Simulation summary

PW6B95-D3(BJ)//ωB97X-D3(BJ) gives the silylation channel of the gas-phase Ni(CH2CHCH2)2 + Si2H6 reaction leading to Ni(CH2CHCH2)(SiH3) + SiH3CH2CHCH2 (remark: not checked against measurements; the saddle lies below the separated products) a ΔH‡ (298 K, singlet path, vs. separated reactants) of 16.9 kJ mol⁻¹.
PBE0-D3(BJ) predicts that the gas-phase reaction TaBr5 + HF → TaFBr4 + HBr (remark: not checked against measurements; the reactants first form a complex; the barrier from the reactants' complex may be much higher) has a single-step enthalpy barrier at 298 K from separated reactants of 0.9 kJ mol⁻¹ and an Eyring activation entropy of one step at 298 K and 1 bar, with separated reactants as reference of -138 J/(mol K).
r²SCAN-D4//PBE0-D3(BJ) gives the gas-phase reaction ZnCl(NHiPr) → ZnCl(NH2) + propene (remark: not checked against measurements) an enthalpy of activation at 298 K (one step) of 250.8 kJ mol⁻¹.
r²SCAN-D4//ωB97X-D3(BJ) predicts that the gas-phase ligand-exchange reaction TaF5 + SiH(CH3)3 → TaHF4 + SiF(CH3)3 (remark: not checked against measurements) has a ΔH‡ (298 K, singlet path, vs. separated reactants) of 44.3 kJ mol⁻¹.